DFT results

monoclinic Sr5MgS6 (space group C2/m) | DFT (r2SCAN) | E_f: -2.30 eV/atom
cubic IrIn2 (space group Fm-3m) | PET-OMAD-S (machine-learned potential) | Voigt–Reuss–Hill shear modulus: 30.79 GPa | Young's modulus (Voigt–Reuss–Hill average): 84.57 GPa | elastic modulus C11: 153.1 GPa | elastic modulus C12: 90.06 GPa | elastic modulus C44: 30.33 GPa | polycrystalline Poisson's ratio ν (Hill average): 0.373
Hf2Sn (space group I4/mmm) | DFT (r2SCAN) | atomic volume: 21.6 Å³/atom
tetragonal In2GaAlS4 (space group I-4) | hybrid DFT (HSE06) (remark: without LO-TO splitting) | highest-frequency Γ mode without LO–TO splitting: 441 cm-1
2H-WSe2 | r2SCAN+D3(BJ) | lowest q = 0 optical phonon frequency ν_opt (minus sign if imaginary): 22.44 cm-1
In3GaSe3S (space group Cm), at 6 GPa | r2SCAN+D3(BJ) | maximum first-shell Ga–neighbour separation r_max: 2.569 Å | volume strain ε_V: -12.63 %
tetragonal LaIr2B2N (space group I4/mmm), uniaxially strained by +0.8% along [001] | hybrid DFT (HSE06) | atomic volume: 12.7 Å³/atom
tetragonal Mg5CdPt4Au2 (space group I4/mmm) | MS0 | electronic density of states near the Fermi level (within about 0.4 eV): 0.245 states/eV per atom | enthalpy of mixing ΔH_mix from the P4/mmm end members Mg3Pt2Au and Cd3Pt2Au: 3.011 meV/atom
monoclinic Cu2HgSiSTe3 (space group Cm) | hybrid DFT (HSE06) | atomic volume: 25.9 Å³/atom
trigonal InPCl6 (space group P312) | vdW-DF-cx | theoretical direct gap E_g,dir: 2.647 eV
trigonal PbGe (space group P3m1) | DFT-LDA | electronic density of states near the Fermi level (within about 0.2 eV): 0.195 states/eV per atom
trigonal AlAg2InO4 (space group P-3m1), using the ScAg2InO4 cell parameters | rMS-RPBEl | theoretical direct gap E_g,dir: 1.551 eV